MgZn2Te3 (P3m1), +0.8% biaxial strain in the (11-20) plane; DFT-r2SCAN; a-axis lattice constant 4.411 Å; unit-cell parameter c 21.89 Å; crystal density 4.878 g/cm3; average nearest-neighbor distance 2.680 Å; smallest first-neighbour distance of magnesium 2.748 Å; maximum first-shell bond length around magnesium 2.820 Å